Simulation summary

crystal	system	method	remark	Zn 1s XPS binding energy shift (initial-state approximation) referenced to the mean of all Zn sites in the defect-free film [eV]	initial-state Zn 1s core-level binding energy shift relative to the same atom in the defect-free structure [eV]
amorphous In-Zn-O with In:Zn = 2:1	Zn atom (bonded to 4 O; 3.59 Å from the defect) at interstitial H (charge -1; as H on metal; nearest metals Zn at 1.6 Å, Zn at 1.7 Å, In at 2.9 Å, In at 3.3 Å and Zn at 3.6 Å)	r2SCAN	not checked against measurements; a learned potential made the glass; usually not the lowest form at this charge; includes a lasting rearrangement of the glass; without the cell's charged background, about 0.2 eV higher per unit of positive charge; with the core hole its sign may differ	-0.23	-0.21
a-In–Ga–Zn–O with cation ratio In:Ga:Zn = 2:1:3	Zn atom (bonded to 4 O; 3.98 Å from the defect) (the lower in shift of 2 such) at an O vacancy (charge +2; the missing O was bonded to 3 In and 1 Zn; nearest metals In at 2.2 Å, Zn at 2.4 Å, In at 2.4 Å, In at 2.5 Å and Zn at 2.8 Å)	r2SCAN	not checked against measurements; a learned potential made the glass; without the cell's charged background, about 0.2 eV higher per unit of positive charge; with the core hole its sign may differ	0.13	0.23